We ran r2SCAN+rVV10//rev-vdW-DF2 on Mo(PhEt)2 adsorbed on Mo(321) precovered with 5.4 CO per nm² (1.67 nm² cell, PhEt: ethylbenzene) (remark: the same calculation in rev-vdW-DF2 missed its lab check on clean surfaces; an adsorbate's ring lies on the surface, and has nearly left its metal) and found that its binding energy to the surface (negative if bound) is -4.51 eV and its adsorption energy penalty vs. the clean surface (positive = weaker binding) is 1.87 eV.

We ran RPBE//rev-vdW-DF2 on (CH3)2NNH2 on F/Ru(0001) at an F precoverage of 11.8 atoms/nm² (A = 1.02 nm²) (remark: the same calculation in rev-vdW-DF2 missed its lab check on clean surfaces) and found that its binding energy to the surface (negative if bound) is -1.02 eV and its adsorption energy penalty vs. the clean surface (positive = weaker binding) is -0.53 eV.

We ran r2SCAN+rVV10//rev-vdW-DF2 on CO on O-precovered Ir(211) (9.1 O/nm²) (1.09 nm² cell) (remark: the same calculation in rev-vdW-DF2 missed its lab check on clean surfaces; the layer has a lower arrangement that the search missed; the search may have missed a lower arrangement of the layer) and found that its binding energy to the surface (negative if bound) is -2.19 eV and its adsorption energy penalty vs. the clean surface (positive = weaker binding) is 0.53 eV.